According to rev-vdW-DF2, the F_i^{0} defect in rhombohedral ordered Ga0.5In1.5O3 [R3] (40-atom simulation cell, with respect to the elemental phases) (remark: doubtful: it includes the strain energy of another functional's geometry) has a formation energy E_f of 0.82 eV.
At the PET-MAD-S 1.6 (machine-learned potential) level, the C_i^{0} defect in monoclinic ordered Zr0.25Ti0.75MoSi2 [C2] (32-atom simulation cell, with respect to the elemental phases) shows a formation energy E_f of 0.53 eV.
At the PBEsol level, a neutral H interstitial in HfGe2 [Cmcm] (30-atom cell, Ge-rich) shows a formation energy E_f of 1.01 eV.
According to PBEsol, the Al_Ga^{0} defect in orthorhombic ordered Ga0.25Al0.75N [Pmn21] (32-atom simulation cell, with respect to the elemental phases) has a formation energy E_f of -1.81 eV.
At the SevenNet-0 (machine-learned potential) level, the O_i^{0} defect in triclinic ordered Zr0.5Ti0.5Si0.75Ge0.25 [P1] (32-atom simulation cell, with respect to the elemental phases) shows a formation energy E_f of -2.03 eV.
At the PBE level, the Vac_Ge^{0} defect in orthorhombic ordered Si0.5Ge0.25Sn0.25 [Pmm2] (32-atom simulation cell, with respect to the elemental phases) (remark: doubtful: it includes the strain energy of another functional's geometry) shows a formation energy E_f of 1.70 eV.
At the LDA level, a neutral Hf vacancy in HfMoC [P3m1] (27-atom cell, from the pure elements) (remark: doubtful: it includes the strain energy of another functional's geometry) shows a formation energy E_f of 5.21 eV.
According to PBE, a neutral As-on-Zn antisite in chalcopyrite ZnSiAs2 [I-42d] (32-atom cell, from the pure elements) (remark: doubtful: it includes the strain energy of another functional's geometry) has a formation energy E_f of 2.72 eV.
At the PET-OMAD-S (machine-learned potential) level, the Sb_In^{0} defect (next to 2 P and 2 Sb) in tetragonal ordered InP0.25Sb0.75 [P-4m2] (32-atom simulation cell, with respect to the elemental phases) shows a formation energy E_f of 1.08 eV.
At the SCAN level, the Vac_K^{0} defect in ThCr2Si2-type KNi2Se2 (25-atom simulation cell, with respect to the elemental phases) (remark: doubtful: it includes the strain energy of another functional's geometry) shows a formation energy E_f of 1.91 eV.
At the r²SCAN level, a neutral C-on-Si antisite in Ti3C2Si [P63/mmc] (48-atom cell, from the pure elements) (remark: doubtful: it includes the strain energy of another functional's geometry) shows a formation energy E_f of 2.55 eV.
At the SevenNet-0 (machine-learned potential) level, the Vac_Mg^{0} defect in rhombohedral MgRuN2 [R3m] (28-atom simulation cell, with respect to the elemental phases) shows a formation energy E_f of 2.17 eV.
According to PBE+D3(BJ), a neutral Nb-on-Te antisite (site 2 of 4) in Ta2NbSe2Te4 [Cm] (27-atom cell, from the pure elements) has a formation energy E_f of 3.18 eV.
According to PBEsol+D3(BJ), the Cu_i^{0} defect in monoclinic ordered Si2.5Ge0.5C2 [Cm] (30-atom simulation cell, with respect to the elemental phases) (remark: doubtful: it includes the strain energy of another functional's geometry) has a formation energy E_f of 2.94 eV.
According to SCAN, the Te_Se^{0} defect (site 1 of 5) in monoclinic ordered W0.5Mo0.5Se1.25Te0.75 [Cm] (24-atom simulation cell, with respect to the elemental phases) (remark: doubtful: it includes the strain energy of another functional's geometry) has a formation energy E_f of 0.77 eV.
At the LDA level, the Vac_Si^{0} defect (site 1 of 5) in orthorhombic ordered Ge0.125Si0.875 [Amm2] (Si-rich limit, 32-atom supercell) (remark: doubtful: it includes the strain energy of another functional's geometry) shows a formation energy E_f of 3.50 eV.
At the vdW-DF2 level, the Vac_Al^{0} defect (site 2 of 3) in monoclinic ordered ZnGa0.5Al1.5O4 [Cm] (28-atom simulation cell, with respect to the elemental phases) (remark: doubtful: it includes the strain energy of another functional's geometry) shows a formation energy E_f of 10.88 eV.
At the PBEsol level, the Vac_Ti^{0} defect (site 1 of 2) in orthorhombic WTi3O8 [Cmmm] (24-atom simulation cell, with respect to the elemental phases) shows a formation energy E_f of 4.13 eV.
According to PET-OMAD-S (machine-learned potential), the Vac_Ga^{0} defect (site 2 of 5) in orthorhombic ordered AuGa1.75Al0.25 [Amm2] (24-atom simulation cell, with respect to the elemental phases) has a formation energy E_f of 1.00 eV.
According to SevenNet-0 (machine-learned potential), the Li_i^{0} defect in tetragonal ordered GaP0.5Sb0.5 [P-4m2] (32-atom simulation cell, with respect to the elemental phases) has a formation energy E_f of -0.57 eV.
At the PBEsol level, the Vac_Pb^{0} defect (next to 5 S and 1 Se) in triclinic ordered PbSnS1.5Se0.5 [P1] (32-atom simulation cell, with respect to the elemental phases) shows a formation energy E_f of 1.18 eV.
According to LDA, a neutral Zn vacancy (site 2 of 4) in Zn4S2SeTe [Pm] (32-atom cell, from the pure elements) (remark: doubtful: it includes the strain energy of another functional's geometry) has a formation energy E_f of 3.18 eV.
According to r²SCAN, a neutral Ga vacancy in B2 RuGa [Pm-3m] (32-atom cell, Ru-rich) has a formation energy E_f of 2.60 eV.
At the PBE level, the Vac_P^{0} defect in trigonal ordered Al2P0.5Sb0.5Bi [P3m1] (32-atom simulation cell, with respect to the elemental phases) shows a formation energy E_f of 2.85 eV.